{"compound": "orthorhombic Al5P4Sb", "space_group": "Imm2", "method": "GFN1-xTB (tight binding)", "Debye characteristic temperature from elastic data [K]": 408.3}
{"compound": "chalcopyrite AlLiTe2", "method": "GGA-PBEsol", "Debye characteristic temperature from elastic data [K]": 188.8}
{"compound": "tetragonal As2Ga3P", "space_group": "I-4m2", "method": "DFT-LDA", "Debye characteristic temperature from elastic data [K]": 371.3}
{"compound": "monoclinic GeN8Si4Sn", "space_group": "Pm", "method": "MACE-MPA-0 (machine-learned potential)", "Debye characteristic temperature from elastic data [K]": 626.1}